Computed values

trigonal PtAgB (P-3m1) (-3% uniaxial strain along [11-20], other dimensions held) was studied in r²SCAN, where its energy relative to the unstrained cell equals 7.107 meV/atom and its uniaxial stress, positive in tension equals -5.788 GPa.

Within RPA@PBEsol, orthorhombic Fe2B3 (Cmcm) (remark: doubtful: it includes the strain energy of another functional's geometry) is found to have an energy of formation of -0.1 eV/atom.

Within HSE, Nb2RuAg3 (P63/mmc) is found to have a theoretical band gap of 0.0 eV.

Within r²SCAN, hexagonal AlB5N5As (P-6m2) (on the lattice of AlB5N5P) is found to have a density of states within about 0.4 eV of the Fermi level of 0.054 states/eV per atom.